At the DFT (PBEsol) level, triiron aluminide (Fe3Al) (space group #225) (+1.5% [110] uniaxial strain, lateral dimensions fixed) shows an average nearest-neighbor distance of 2.451 angstrom, a shortest Al nearest-neighbour distance of 2.453 angstrom and a longest Al–neighbour distance in the first coordination sphere of 2.475 angstrom. According to HSE06 hybrid DFT, CeNF (space group #166) (shear strain of +5.4% between the [1-100] and [0001] directions) has an average nearest-neighbor distance of 2.306 angstrom, a shortest F nearest-neighbour distance of 2.484 angstrom and a longest F–neighbour distance in the first coordination sphere of 2.862 angstrom. At the r2SCAN meta-GGA level, stannite-type CZGeS (shear strain of +1.5% between the [001] and [100] directions) shows an average nearest-neighbor distance of 2.272 angstrom, a shortest Ge nearest-neighbour distance of 2.252 angstrom and a longest Ge–neighbour distance in the first coordination sphere of 2.258 angstrom. At the r2SCAN meta-GGA level, ordered Mg0.4Hg0.6Se (space group #119) (in the Mg2Hg3S5 lattice) shows an average nearest-neighbor distance of 2.496 angstrom and an average distance from the Se site to its 4 nearest neighbors of 2.521 angstrom. According to r2SCAN meta-GGA, NiSe2 (space group C2/m) (+3.6% biaxial strain in the (001) plane, other dimensions held) has an average nearest-neighbor distance of 2.446 angstrom, a shortest Ni nearest-neighbour distance of 2.428 angstrom and a longest Ni–neighbour distance in the first coordination sphere of 2.594 angstrom. According to r2SCAN meta-GGA, Ir2B3 (space group #194) (in the Co2B3 lattice) has an average nearest-neighbor distance of 1.944 angstrom and an average distance from the Ir site to its 7 nearest neighbors of 2.031 angstrom. At the r2SCAN+rVV10 level, NbWS5 (space group P21/m) (on the lattice of NbWSe5) shows an average nearest-neighbor distance of 2.340 angstrom and a mean radius of the first coordination shell around the sulfur site of 2.473 angstrom. At the HSE06+D3 level, C4H9N5 (space group #15) ((001) plane strained biaxially by -1.5%, remaining dimensions unchanged) shows an average nearest-neighbor distance of 1.150 angstrom, a shortest H nearest-neighbour distance of 1.066 angstrom and a longest H–neighbour distance in the first coordination sphere of 1.092 angstrom. According to r2SCAN meta-GGA, W6PtRh (space group P4/mmm) (+2% uniaxial strain along [001], other dimensions held) has an average nearest-neighbor distance of 2.801 angstrom, a shortest W nearest-neighbour distance of 2.801 angstrom and a longest W–neighbour distance in the first coordination sphere of 2.837 angstrom. According to r2SCAN meta-GGA, LaZnHfAs3 (space group P21/m) (+2.4% uniaxial strain along [001], other dimensions held) has an average nearest-neighbor distance of 2.659 angstrom, a shortest La nearest-neighbour distance of 3.034 angstrom and a longest La–neighbour distance in the first coordination sphere of 3.324 angstrom. At the r2SCAN meta-GGA level, BaSr3Zr4O12 (space group P-42m) (+1% biaxial strain in the (001) plane, other dimensions held) shows an average nearest-neighbor distance of 2.220 angstrom, a shortest Zr nearest-neighbour distance of 2.081 angstrom and a longest Zr–neighbour distance in the first coordination sphere of 2.116 angstrom. According to r2SCAN meta-GGA, Cd5ZnS3Se3 (space group #156) ((10-10) plane strained biaxially by -2.25%, remaining dimensions unchanged) has an average nearest-neighbor distance of 2.498 angstrom, a shortest Zn nearest-neighbour distance of 2.420 angstrom and a longest Zn–neighbour distance in the first coordination sphere of 2.471 angstrom. According to r2SCAN meta-GGA, Hf2PtGe (space group #11) ((001) plane strained biaxially by +1.5%, remaining dimensions unchanged) has an average nearest-neighbor distance of 2.702 angstrom, a shortest Ge nearest-neighbour distance of 2.645 angstrom and a longest Ge–neighbour distance in the first coordination sphere of 3.079 angstrom. At the HSE06+D3 level, C6H4F8N2O6 (space group #2) ((100) plane strained biaxially by +1.6%, remaining dimensions unchanged) shows an average nearest-neighbor distance of 1.260 angstrom, a shortest O nearest-neighbour distance of 1.199 angstrom and a longest O–neighbour distance in the first coordination sphere of 1.424 angstrom. At the HSE06+D3 level, CH4N2Se (space group Pnma) (on the lattice of CH4N2S) shows an average nearest-neighbor distance of 1.159 angstrom and a mean radius of the first coordination shell around the selenium site of 1.863 angstrom. At the HSE06 hybrid DFT level, Ba2CdSe2F2 (space group #115) (shear strain of +3.6% between the [100] and [001] directions) shows an average nearest-neighbor distance of 2.647 angstrom, a shortest Ba nearest-neighbour distance of 2.616 angstrom and a longest Ba–neighbour distance in the first coordination sphere of 2.661 angstrom.